First-principles data

trigonal Al₃PAs₂ [P3m1, trigonal], ε_biax = +1.6% in the (0001) plane; PBEsol; calculated band gap 1.27 eV
monoclinic Sn₇C [Pm, monoclinic], sheared by +5.4% between the [001] and [010] axes; r2SCAN; calculated band gap 0.00 eV
hexagonal NaCaAt₃ [P6₃/mmc, hexagonal], at a pressure of 3 GPa; GAM; calculated band gap 1.52 eV
magnesite (MgCO3) [R-3c]; HSE06; calculated band gap 7.12 eV
monoclinic Na₂SnZrSe₃S [Pm, monoclinic]; HSE06; calculated band gap 0.31 eV
trigonal Mg₂SiO₄ (magnesium orthosilicate) [P3̄m1, trigonal], ε_biax = +1.5% in the (0001) plane; r2SCAN; calculated band gap 5.49 eV [experiment: unstrained Mg2SiO4 (forsterite, Pnma): band gap 8.7 eV (300 K, normal-incidence specular reflectance)]
tetragonal Ti₂LiSb₃ [P4̄m2, tetragonal], in the Ti₂ZnSb₃ lattice; LAK; calculated band gap 0.00 eV
AgInC4P2N2 [Cmm2]; DD-PBE0; calculated band gap 6.04 eV